Computed values

HSE gives Si on Zr's site next to interstitial O in monoclinic ZrO2 (P21/c) (charge +1, spin 1/2, about C1 symmetry, nucleus: O with 1 O at 1.32 Å, 1 Si at 1.85 Å and 1 Zr at 2.71 Å, part of the defect and with the most spin) an isotropic part of the ¹⁷O hyperfine tensor of -48.1 MHz, an electron–nuclear dipolar coupling constant T for ¹⁷O (A∥ = A_iso + 2T) of -95.9 MHz, a local spin population from Voronoi analysis of 0.524 electrons, a s-orbital spin population in the atom's PAW sphere of 0.009 electrons and a l = 1 component of the spin population in the atom's PAW sphere of 0.457 electrons.
DD-PBE0 on HSE06 geometries gives the complex formed by a vacancy on the Hf sublattice and a W substitutional on Hf (VHf–WHf) in monoclinic hafnium(IV) oxide (charge -1, spin 1/2, about C1 symmetry, nucleus: O with 2 Hf at 2.11 to 2.22 Å, with the most spin) (remark: this charge is never the stable one) an isotropic part of the ¹⁷O hyperfine tensor of -41.1 MHz, an electron–nuclear dipolar coupling constant T for ¹⁷O (A∥ = A_iso + 2T) of -129 MHz, a ¹⁷O C_Q of -15.2 MHz and a local spin population from Voronoi analysis of 0.888 electrons.
HSE gives an Ag substitutional on Mg (AgMg) in magnesium monoxide (Fm3̄m) (charge 0, spin 1/2, about D4h symmetry, nucleus: O with 5 Mg at 2.09 to 2.13 Å and 1 Ag at 2.14 Å, 2.14 Å from the atom with the most spin, mean of 2 alike) an isotropic part of the ¹⁷O hyperfine tensor of -55.3 MHz, an electron–nuclear dipolar coupling constant T for ¹⁷O (A∥ = A_iso + 2T) of -26.4 MHz, a ¹⁷O C_Q of -3.95 MHz, an asymmetry parameter η of 0.00, a local spin population from Voronoi analysis of 0.153 electrons and a s-orbital spin population in the atom's PAW sphere of 0.008 electrons.
DD-PBE0 on HSE06 geometries predicts that the complex formed by a Si substitutional on Al and a Mg substitutional on Al (SiAl–MgAl) in theta-aluminum(III) oxide (charge +1, spin 1/2, on the Al site with 4 O at a mean 1.77 Å and the Al site with 6 O at a mean 1.93 Å, about C1 symmetry, nucleus: O with 3 Al at 1.76 to 1.89 Å, 2.96 Å from the atom with the most spin) (remark: HSE06, which gave the structure, may spread the hole too far) has an isotropic part of the ¹⁷O hyperfine tensor of -4.96 MHz, an electron–nuclear dipolar coupling constant T for ¹⁷O (A∥ = A_iso + 2T) of -4.45 MHz, a ¹⁷O C_Q of 2.64 MHz and a local spin population from Voronoi analysis of 0.022 electrons.
HSE gives the complex formed by a vacancy on the Y sublattice and a N substitutional on O (VY–NO) in cubic yttrium sesquioxide (charge -3, spin 1/2, on the Y site with 6 O at a mean 2.28 Å, about C1 symmetry, nucleus: O with 3 Y at 2.13 to 2.23 Å, 3.25 Å from the atom with the most spin) an isotropic part of the ¹⁷O hyperfine tensor of -2.58 MHz, an electron–nuclear dipolar coupling constant T for ¹⁷O (A∥ = A_iso + 2T) of -2.03 MHz, a ¹⁷O C_Q of -1.15 MHz, an asymmetry parameter η of 0.43, a local spin population from Voronoi analysis of 0.013 electrons and a l = 1 component of the spin population in the atom's PAW sphere of 0.010 electrons.
DD-PBE0 on HSE06 geometries gives the complex formed by a S substitutional on O and a B substitutional on Si (SO–BSi) in α-quartz silicon(IV) oxide (charge +2, spin 1/2, about C1 symmetry, nucleus: O with 2 Si at 1.62 Å, 2.83 Å from the atom with the most spin) an isotropic part of the ¹⁷O hyperfine tensor of -15.6 MHz, an electron–nuclear dipolar coupling constant T for ¹⁷O (A∥ = A_iso + 2T) of -4.21 MHz, a ¹⁷O C_Q of -5.30 MHz and a local spin population from Voronoi analysis of 0.028 electrons.
DD-PBE0 on HSE06 geometries gives the complex formed by a Sr substitutional on Hf and a F substitutional on O (SrHf–FO) in ordered Hf₀.₅Zr₀.₅O₂ (Pc) (polar orthorhombic phase, Hf and Zr in alternate (001) planes, charge 0, spin 1/2, on the O site with 2 Hf and 1 Zr at a mean 2.11 Å, about C1 symmetry, nucleus: O with 2 Hf at 2.12 to 2.19 Å, 1 O at 2.26 Å and 1 Zr at 2.26 Å, with the most spin) (remark: this charge is never the stable one; the defect's images may have set the spin's place) an isotropic part of the ¹⁷O hyperfine tensor of -54.7 MHz, an electron–nuclear dipolar coupling constant T for ¹⁷O (A∥ = A_iso + 2T) of -80.6 MHz, a ¹⁷O C_Q of -7.45 MHz and a local spin population from Voronoi analysis of 0.502 electrons.
DD-PBE0 on HSE06 geometries gives the complex formed by an Y substitutional on La and an Y substitutional on La (YLa–YLa) in A-lanthanum sesquioxide (charge +1, spin 1/2, about Cs symmetry, nucleus: O with 2 Y at 2.28 Å, 1 O at 2.36 Å and 2 La at 2.50 to 2.74 Å, 2.36 Å from the atom with the most spin) an isotropic part of the ¹⁷O hyperfine tensor of -50.8 MHz, an electron–nuclear dipolar coupling constant T for ¹⁷O (A∥ = A_iso + 2T) of -59.4 MHz, a ¹⁷O C_Q of -6.69 MHz and a local spin population from Voronoi analysis of 0.376 electrons.